- CoPd2Cu3Sn2 intermetallic (space group Pmmm, #47): HISS (remark: doubtful: it includes the strain energy of another functional's geometry) energy of mixing from Co3Cu3Sn2 and Pd3Cu3Sn2 in the Pmmm structure 181.8 meV/atom